DFT results

wurtzite AlN in P63mc, interstitial O, charge +1, 1 unpaired electron, no free-carrier scattering, 1e20 defects/cm³, averaged over directions
functional: PBEsol (partly with r2SCAN force constants) + T-matrix and Boltzmann transport
remark: the same calculation in r2SCAN missed its lab check on dopants that give free carriers; the defect's scattering is probably a little low; leaves out scattering by the defect's spin or reorientation
κL (300 K, massless defect, IFC perturbation only): 171 W/(m·K)

diamond-cubic Ge in Fd-3m, Bi on Ge's site, charge +1, no free-carrier scattering
functional: HSE06 (partly with r2SCAN force constants) + T-matrix and Boltzmann transport
remark: the same calculation in r2SCAN missed its lab check on dopants that give free carriers
phonon thermal conductivity at 300 K and a defect density of 1 × 10¹⁷ cm⁻³: 66.4 W/(m·K)
lattice thermal conductivity at 300 K for a defect concentration of 1 × 10¹⁸ cm⁻³: 65.2 W/(m·K)
lattice thermal conductivity κl (300 K, 1e19 defects/cm³): 58.6 W/(m·K)
lattice contribution to the thermal conductivity at 300 K with 1 × 10²⁰ defects per cm³: 39.5 W/(m·K)
phonon thermal conductivity at 300 K and a defect density of 1 × 10²¹ cm⁻³: 16.3 W/(m·K)

4H-silicon carbide, Rh_C, 4H phase, carbon k position, q = +1, orientation-averaged, no scattering by free electrons or holes
functional: r2SCAN + T-matrix and Boltzmann transport
remark: this method missed its lab check on dopants that give free carriers; the defect's scattering is probably a little low; rough, as it's largely extrapolated to long waves
phonon thermal conductivity at 300 K and a defect density of 1 × 10²¹ cm⁻³: 41.2 W/(m·K)

cubic diamond (carbon), B_C, uncharged, spin moment 1 μB per defect, 1e20 defects per cm³
functional: HSE06 (partly with r2SCAN force constants) + T-matrix and Boltzmann transport
remark: the same calculation in r2SCAN missed its lab check; leaves out scattering by the defect's spin or reorientation; the change in the bonds probably reaches beyond the atoms calculated; rough, as its electronic state depends on the k-points; the force constants are rough
κ_lat at 300 K with the defects modeled as pure mass disorder: 2580 W/(m·K)
lattice thermal conductivity κL at 300 K including only the force-constant perturbation of the defect: 1380 W/(m·K)

zinc-blende AlAs in F-43m, O on As's site, charge +1, O relaxed off the site, no free-carrier scattering, 1e20 defects/cm³
functional: PBEsol (partly with r2SCAN force constants) + T-matrix and Boltzmann transport
remark: the same calculation in r2SCAN missed its lab check on dopants that give free carriers; the defect's scattering is probably a little low
lattice thermal conductivity κL at 300 K including only the force-constant perturbation of the defect: 26.4 W/(m·K)

zincblende indium phosphide, Na_In, q = -2, n_def = 1 × 10²⁰ cm⁻³, no scattering by free carriers
functional: PBEsol (partly with r2SCAN force constants) + T-matrix and Boltzmann transport
remark: the same calculation in r2SCAN missed its lab check on dopants that give free carriers; the defect's scattering is probably a little low
lattice thermal conductivity κL at 300 K including only the force-constant perturbation of the defect: 16.8 W/(m·K)

monoclinic hafnia in P2_1/c, Si_Hf, defects of charge -2 at 1×10²⁰ cm⁻³, no scattering by free electrons or holes, mean over crystal directions
functional: r2SCAN + T-matrix and Boltzmann transport
remark: this method missed its lab check on dopants that give free carriers; the defect's scattering is probably a little low; the host's anharmonic force constants fit less well than usual
kL (T = 300 K, boundary scattering length 20 nm): 4.64 W/(m·K)
kL (T = 300 K, boundary scattering length 100 nm): 6.89 W/(m·K)
kL (T = 300 K, boundary scattering length 1000 nm): 9.42 W/(m·K)

B1 magnesium oxide, Er_Mg, q = +1, n_def = 1 × 10²⁰ cm⁻³, no scattering by free carriers
functional: PBEsol (partly with r2SCAN force constants) + T-matrix and Boltzmann transport
remark: the same calculation in r2SCAN missed its lab check on dopants that give free carriers; the defect's scattering is probably a little low
kL (T = 300 K, boundary scattering length 20 nm): 16.2 W/(m·K)
kL (T = 300 K, boundary scattering length 100 nm): 23.9 W/(m·K)
kL (T = 300 K, boundary scattering length 1000 nm): 30.1 W/(m·K)

β-gallium(III) oxide in C2/m, N_O, 3-coordinated O site next to two Ga_tet, net charge -1, [defect] = 1x10^20 cm^-3, free-carrier scattering not included, axis convention b < c < a
functional: r2SCAN + T-matrix and Boltzmann transport
remark: this method missed its lab check on dopants that give free carriers; the defect's scattering is probably a little low
lattice contribution to the thermal conductivity parallel to a at 300 K: 13.9 W/(m·K)
lattice thermal conductivity along the b axis at 300 K: 22.5 W/(m·K)
lattice thermal conductivity perpendicular to the ab plane at 300 K: 17.9 W/(m·K)

ZnInGaO4 in R3m, As on In's site, ordered model, neutral, 1e20 defects/cm³, averaged over directions
functional: HSE06 (partly with r2SCAN force constants) + T-matrix and Boltzmann transport
remark: the same calculation in r2SCAN missed its lab check; the real, disordered material conducts heat much less well
kL (T = 300 K, boundary scattering length 20 nm): 5.15 W/(m·K)
kL (T = 300 K, boundary scattering length 100 nm): 8.78 W/(m·K)
kL (T = 300 K, boundary scattering length 1000 nm): 14.8 W/(m·K)

beta-silicon nitride in P6_3/m, Nb_Si, defects of charge +1 at 1×10²⁰ cm⁻³, no scattering by free electrons or holes, mean over crystal directions
functional: PBEsol (partly with r2SCAN force constants) + T-matrix and Boltzmann transport
remark: the same calculation in r2SCAN missed its lab check on dopants that give free carriers; the defect's scattering is probably a little low; may not be converged in the phonon mesh; this method makes the pure crystal's conductivity far too high
lattice thermal conductivity κL at 300 K including only the force-constant perturbation of the defect: 95.0 W/(m·K)

diamond cubic Si in Fd-3m, Pt on Si's site, charge +1, 1 unpaired electron, no free-carrier scattering, 1e20 defects/cm³
functional: PBEsol (partly with r2SCAN force constants) + T-matrix and Boltzmann transport
remark: the same calculation in r2SCAN missed its lab check on dopants that give free carriers; leaves out scattering by the defect's spin or reorientation; rough, as its electronic state depends on the k-points
κ_lat at 300 K with the defects modeled as pure mass disorder: 50.7 W/(m·K)
lattice thermal conductivity κL at 300 K including only the force-constant perturbation of the defect: 51.0 W/(m·K)

α-gallium nitride, Co_Ga, defects with charge -1 and 3 unpaired electrons, no phonon scattering by free carriers, mean over crystal directions
functional: PBEsol (partly with r2SCAN force constants) + T-matrix and Boltzmann transport
remark: the same calculation in r2SCAN missed its lab check on dopants that give free carriers; the defect's scattering is probably a little low; leaves out scattering by the defect's spin or reorientation
phonon thermal conductivity at 300 K and a defect density of 1 × 10¹⁷ cm⁻³: 224 W/(m·K)
lattice thermal conductivity at 300 K for a defect concentration of 1 × 10¹⁸ cm⁻³: 223 W/(m·K)
lattice thermal conductivity κl (300 K, 1e19 defects/cm³): 216 W/(m·K)
lattice contribution to the thermal conductivity at 300 K with 1 × 10²⁰ defects per cm³: 170 W/(m·K)
phonon thermal conductivity at 300 K and a defect density of 1 × 10²¹ cm⁻³: 84.2 W/(m·K)

alpha-Al2O3 in R-3c, P on O's site, neutral, 1 unpaired electron, 1e20 defects/cm³
functional: HSE06 (partly with r2SCAN force constants) + T-matrix and Boltzmann transport
remark: the same calculation in r2SCAN missed its lab check; leaves out scattering by the defect's spin or reorientation
in-plane (⊥ c) lattice thermal conductivity at 300 K: 27.9 W/(m·K)
c-axis lattice thermal conductivity κL at 300 K: 28.6 W/(m·K)

zincblende gallium phosphide, Si_P, -1 charge state, excluding phonon scattering by free carriers
functional: PBEsol (partly with r2SCAN force constants) + T-matrix and Boltzmann transport
remark: the same calculation in r2SCAN missed its lab check on dopants that give free carriers; the defect's scattering is probably a little low
phonon thermal conductivity at 300 K and a defect density of 1 × 10¹⁷ cm⁻³: 96.9 W/(m·K)
lattice thermal conductivity at 300 K for a defect concentration of 1 × 10¹⁸ cm⁻³: 96.7 W/(m·K)
lattice thermal conductivity κl (300 K, 1e19 defects/cm³): 94.5 W/(m·K)
lattice contribution to the thermal conductivity at 300 K with 1 × 10²⁰ defects per cm³: 80.0 W/(m·K)
phonon thermal conductivity at 300 K and a defect density of 1 × 10²¹ cm⁻³: 45.5 W/(m·K)

bixbyite indium(III) oxide in Ia-3, Li_i, +1 charge state, excluding phonon scattering by free carriers
functional: HSE06 (partly with r2SCAN force constants) + T-matrix and Boltzmann transport
remark: the same calculation in r2SCAN missed its lab check on dopants that give free carriers; the defect's scattering is probably a little low
phonon thermal conductivity at 300 K and a defect density of 1 × 10¹⁷ cm⁻³: 12.8 W/(m·K)
lattice thermal conductivity at 300 K for a defect concentration of 1 × 10¹⁸ cm⁻³: 12.7 W/(m·K)
lattice thermal conductivity κl (300 K, 1e19 defects/cm³): 12.7 W/(m·K)
lattice contribution to the thermal conductivity at 300 K with 1 × 10²⁰ defects per cm³: 12.0 W/(m·K)
phonon thermal conductivity at 300 K and a defect density of 1 × 10²¹ cm⁻³: 9.20 W/(m·K)